optB86b-vdW predicts that a freestanding sheet of trigonal FeTaTe2 (P3m1, no. 156) (layer count 3) (remark: doubtful) has a vacuum work function of 4.49 eV.

OFR2 gives W on the Hf site (site 2 of 2) in triclinic Ta4Hf3C7 (P-1, no. 2) (1 in every 6 substituted) an electronic DOS in a window of about ±0.4 eV centered on the Fermi energy of 0.291 states/eV per atom.